DFT results

Compound, Symmetry, Method, Formation energy [eV atom⁻¹]
ScTa4Fe5, P4/mmm, GGA-PBEsol, -0.2
C₂₆H₁₂S₈, P1̄, PET-MAD-S 1.6+D3(BJ) (machine-learned potential), 0.1